First-principles data

rev-vdW-DF2//r2SCAN+rVV10 run on adsorbate-free Si0.5Ge0.5(001)-(2×1) with its in-plane lattice constrained to that of Si (−2.0%), reaction SiH2Cl2(g) → SiHCl2* + H* (dissociative adsorption; SiHCl2 goes to the Si atom and H to the Ge atom) at the two atoms of one dimer (bare Si and bare Ge), 2.36 nm² cell (remark: r2SCAN+rVV10 missed its lab check on barriers; one random arrangement of the alloy) finished: activation barrier relative to the adsorbed state = 0.54 eV, E_TS − E(separated reactants) = 0.09 eV, activation energy of the reverse reaction = 1.84 eV, overall reaction barrier, maximum energy rise from any state to a subsequent state = 0.54 eV
B2GP-PLYP-D3(BJ)//ωB97X-D3(BJ) run on the gas-phase dissociative ionization e⁻ + SiMe3(dmae) → SiMe2(dmae)⁺ + CH3 + 2 e⁻, dmae: 2-dimethylaminoethoxo (remark: not checked against measurements) finished: thermochemical threshold at 0 K = 7.60 eV
r2SCAN+rVV10 run on clean m-HfO2(001), etch step CCl4(g) → CCl3 (near the surface, with no covalent bond to it) + Cl (on 2 Hf), where the CCl3 is held as a cation (CCl4 breaking its C-Cl bond), 1.06 nm² cell (remark: the product is barely a minimum; the surface is metastable, as it has a lower form) finished: ZPE correction to the reaction energy (separated reactants → product) = 0.02 eV
r2SCAN+rVV10 run on polar orthorhombic (Pca21) Hf0.5Zr0.5O2 with Mg on 3.12% of the cation sites and compensating vacancies on 1.56% of the O sites, (111) film at 0% biaxial strain, one quasi-random Zr16Hf15MgO63 cell (remark: not checked against measurements) finished: cell parameter a = 5.242 Å, unit-cell dimension along the b axis = 5.046 Å, cell length c = 5.072 Å
RPBE run on cobalt disilicide (CoSi2) (Fm-3m), fluorite-type structure, in tension along [210], other stresses relaxed (remark: past the first instability in r2SCAN) finished: true tensile stress at 27.5% strain = 26.5 GPa, true tensile stress at 30% strain = 27.3 GPa, true tensile stress at 32.5% strain = 27.6 GPa, true tensile stress at 35% strain = 27.4 GPa, true tensile stress at 37.5% strain = 26.9 GPa
RPBE run on oxygen interstitial at the coincident-site interface joining NiAl(110) to the Ta-terminated WC-type TaN(0001) face, one solute atom per 1.51 nm², matched at 13:20 surface cells, rotated by 16.1°, TaN strained by 1.5% and -0.6% (remark: not checked against measurements; an idealized interface, with no sites tried inside the TaN) finished: segregation energy at the most stable site, relative to an interstitial site in bulk NiAl (negative = favourable) = -2.26 eV
RPBE//r2SCAN+rVV10 run on Ir(111) with 1.0×10¹⁴ cm⁻² F adsorbed on the terrace, etch step *IrF3 + *F → IrF4(g) (the Ir is an adatom, and takes F from the terrace), 1.02 nm² cell (remark: not checked against measurements; the open-shell product is less sure) finished: reaction energy with the separated products as the final state = 1.57 eV, ΔE_des of the gaseous product = 0.95 eV, energy cost of releasing the gaseous product from its lowest adsorbed form found = 1.14 eV
r2SCAN+rVV10//rev-vdW-DF2 run on solid Ga2(C6H12NO)2(Me)4 (C6H12NO has SMILES CC([O-])=NC(C)(C)C), molecular crystal, space group P-1, hypothetical packing copied from the Al analogue (remark: the same calculation in rev-vdW-DF2 missed its lab check on differences between like compounds; melting and decomposition are ignored; a free molecule has an imaginary mode) finished: log₁₀(P_sat/Pa) at -25 °C = -1.6, log₁₀(P_sat/Pa) at 25 °C = 1.3, log₁₀(P_sat/Pa) at 75 °C = 3.4, T_sub at a vapor pressure of 1 Torr = 315 K